Calculated properties

[r²SCAN+rVV10] MnAg2Se3S (No. 194): mass density = 5.92 g/cc, energy above the lowest-energy combination of other phases = 216 meV/atom, cohesive energy E_c = 3.16 eV per atom, density of states at the Fermi level = 0.48 per eV per atom